amorphous HfO2/amorphous SiO2 heterostructure, Hf atom (bonded to 8 O at 2.07 to 2.54 Å; 1.5 Å into the amorphous HfO2 from the interface) in a stack
functional: r2SCAN ΔSCF on HSE06 geometries
remark: atoms' shifts narrowly missed their lab check; one small model of the interface; the frozen core made Hf's shifts 21% too large in test molecules
ΔBE(Hf 4f) vs. the amorphous HfO2 interior mean: 0.52 eV

monoclinic HfO2 in P21/c, interstitial O next to interstitial O, charge +2, atom: Hf with 8 O at 2.05 to 2.29 Å, 2.3 Å from the defect
functional: r2SCAN ΔSCF
remark: such values missed their lab check, which had only other elements; the frozen core may make Hf's shifts 10 to 20% too large
Hf 4f core-level shift relative to the perfect crystal: 0.75 eV
Hf 4f initial-state CLS vs. defect-free bulk: 0.77 eV
ΔE_B(Hf 4f) due to final-state effects (vs. the pristine host): -0.02 eV

MIM structure with a monoclinic HfO2(010) dielectric, TiN(001) electrodes and 3.7 × 10¹⁴ cm⁻² of excess O, Hf atom (bonded to 6 O at 1.99 to 2.21 Å; bonded to the added O; 3.1 Å into the monoclinic HfO2(010) from the electrode's outer plane) at interstitial O (1.7 Å into the monoclinic HfO2(010) from the electrode's outer plane) in a stack
functional: PBEsol ΔSCF on r2SCAN geometries
remark: atoms' shifts narrowly missed their lab check; one small model of the interface; includes a wider rearrangement of the stack; the frozen core made Hf's shifts 21% too large in test molecules
Hf 4f core-level shift (CLS) referenced to the same atom in the defect-free cell: -0.46 eV
contribution of initial-state effects to the hafnium 4f XPS shift compared with the same atom without the defect: -0.44 eV
final-state term of ΔE_B(Hf 4f) relative to the same atom in the defect-free model: -0.02 eV

(100)-oriented orthorhombic Hf0.5Zr0.5O2 on amorphous SiO2, Hf atom (bonded to 7 O at 1.93 to 2.26 Å; 2.7 Å from the defect's centre; 1.3 Å into the orthorhombic Hf0.5Zr0.5O2 from the interface) at interstitial H (charge +1; 4.0 Å into the orthorhombic Hf0.5Zr0.5O2 from the interface) in a stack
functional: HSE06 ΔSCF
remark: atoms' shifts narrowly missed their lab check; one small model of the interface; the alloy is an ordered stand-in; the frozen core made Hf's shifts 21% too large in test molecules
core-level Hf 4f binding-energy shift (relative to the mean line inside the orthorhombic Hf0.5Zr0.5O2 without the defect): 0.21 eV